DFT results

## tetragonal calcium tungstate (CaWO$_4$) (I4$_1$/amd), substitutional niobium impurity at the tungsten site, 1 of 6 replaced
PBEsol results
total spin magnetic moment of the cell: 1 Bohr magnetons
largest atomic spin magnetic moment: 0.186 Bohr magnetons